| Formula | Symmetry | System | Method | Remark | Result |
|---|---|---|---|---|---|
| Rb2CaZn2S4 | C2/m | - | DD-RSH-CAM | - | computed largest gap near EF 4.473 eV; computed ε(lowest unoccupied) − ε(highest occupied) 4.473 eV |
| K₂CdSbH(010) surface | No. 11 | t_film = 9.6 Å | BLYP+D3 | doubtful: it includes the strain energy of another functional's geometry | surface energy 0.5 J m-2 |
| epsilon1-Cu₃Ge(001) surface | - | t_film = 4.5 Å | SevenNet-0 (machine-learned potential) | - | surface energy 0.8 J m-2 |
| La₂AuP₂O(110) surface | No. 12 | t_film = 4.0 Å | r²SCAN | - | computed lowest direct bandgap 1.624 eV |
| IrGe₄ | No. 152 | Ag(Ir) defect, 1/6 substitution | GGA-PBEsol | - | energy of substitution 2.3 eV |
| BaIrNiAs₂(100) surface | No. 119 | t_film = 8.0 Å | rev-vdW-DF2 | doubtful: it includes the strain energy of another functional's geometry | surface energy 0.8 J m-2 |
| CuTa₂O₆(001) surface | No. 2 | t_film = 5.9 Å | GGA-PBEsol | not the ground state | maximum atom-resolved spin moment 0.625 μB |
| Ta₂W₃Si₁₀(100) surface | No. 12 | t_film = 12.5 Å | r²SCAN | - | nearest-neighbor distance averaged over all atoms 2.589 Å; extent of the slab's atomic coordinates along the surface normal 12.02 Å; closest atom–atom distance 2.528 Å |